Computed values

Zn₃InAlO₆ [R3m], neutral vacancy on the O sublattice (site 6 of 6), 33-atom simulation cell, with respect to the elemental phases | MACE-MPA-0+D3(BJ) (machine-learned potential) | E_f: 4.77 eV
Cd2SSe [P-4m2], neutral S-on-Se antisite, under +3% of biaxial strain in the (001) plane, 32-atom cell, from the pure elements | PET-OMat-S (machine-learned potential) | E_f: -0.03 eV
Bi₂Te₂Se [R3m], neutral Te-on-Se antisite, 35-atom simulation cell, with respect to the elemental phases | LDA (remark: doubtful: it includes the strain energy of another functional's geometry) | E_f: 0.17 eV
Ba2SbVO6 [P4/mmm], neutral H interstitial, 30-atom cell, from the pure elements | vdW-DF-cx (remark: doubtful: it includes the strain energy of another functional's geometry) | E_f: 0.42 eV
NbMoSSe₃ [P3m1], neutral Mo-on-Se antisite (site 3 of 3), 24-atom simulation cell, with respect to the elemental phases | GGA-PBEsol (remark: doubtful: it includes the strain energy of another functional's geometry) | E_f: 3.63 eV
Nb₂AlC MAX phase, neutral interstitial Nb, 32-atom simulation cell, with respect to the elemental phases | GGA-PBE (remark: doubtful: it includes the strain energy of another functional's geometry) | E_f: 3.66 eV
Al₄P₂AsSb [R3m], neutral P-on-Al antisite (next to 1 As and 3 Sb), 32-atom simulation cell, with respect to the elemental phases | PET-MAD-S 1.6 (machine-learned potential) | E_f: 1.66 eV
HfRh₃ [Pm-3m], neutral vacancy on the Rh sublattice, supercell size: 32 atoms, chemical potential limit: Hf-rich | r²SCAN | E_f: 1.58 eV
Cs2GeCl6 [Fm-3m], neutral Ge vacancy, 36-atom cell, from the pure elements | optB86b-vdW (remark: doubtful: it includes the strain energy of another functional's geometry) | E_f: 6.94 eV
cubic V₃Si, neutral Si-on-vanadium antisite, supercell size: 32 atoms, chemical potential limit: V-rich | LDA (remark: doubtful: it includes the strain energy of another functional's geometry) | E_f: 1.82 eV
CdMg₃S₃Te [P3m1], neutral Cd-on-Mg antisite (next to 1 S and 3 Te), 32-atom simulation cell, with respect to the elemental phases | r²SCAN | E_f: 1.26 eV
InGaAlP3 [Cm], neutral P vacancy (next to 1 Al, 1 Ga and 2 In), 36-atom cell, from the pure elements | PET-OMat-S+D3(BJ) (machine-learned potential) | E_f: 2.53 eV
Nb2MnCoSb2 [R3m], neutral Nb vacancy (10-fold site), 24-atom cell, from the pure elements | PET-OMat-S (machine-learned potential) | E_f: 1.81 eV
TaSiC₂ [P6₃mc], neutral Si-on-C antisite (3-fold site), 32-atom simulation cell, with respect to the elemental phases | PET-OMat-S (machine-learned potential) | E_f: 1.46 eV
Fe₇Ru [P-6m2], neutral vacancy on the Fe sublattice (site 3 of 3), supercell size: 24 atoms, chemical potential limit: Ru-rich | MACE-MPA-0 (machine-learned potential) | E_f: 1.57 eV
willemite-II Si₃N₄ [I-43d], neutral interstitial N, supercell size: 28 atoms, chemical potential limit: Si-rich | GGA-PBEsol | E_f: 6.72 eV